Calculated properties

Q: What does DD-RSH-CAM give for Pt at an interstitial site (Pt_i) in Zn3MgSe4 [P-43m, cubic] (ordered alloy)?
A: The nearest-neighbor Pt-Se distance (charge state +2) is 2.56 Å, the nearest-neighbor Pt-Se distance (charge state +1) is 2.34 Å and the nearest-neighbor Pt-Zn distance (charge state 0) is 2.36 Å.